Calculated properties

Within r2SCAN+rVV10, HfCl4 adsorbed on a full inhibitor layer of butyl(dimethylamino)dimethylsilane (bound by SiMe2(nBu)(NMe2) + H* → SiC6H15* + C2H7N; 2.5 per nm²) on amorphous HfO2 with 6.7 OH/nm² (supercell area of 1.19 nm²) (remark: one patch of a glass that a learned potential made) is found to have a shortest distance from the molecule's Cl to an inhibitor's H of 2.75 Å, a precursor Hf height above the top non-hydrogen atom of the undisturbed layer of 0.0 Å and a Bader charge of the adsorbate of 0.01 e.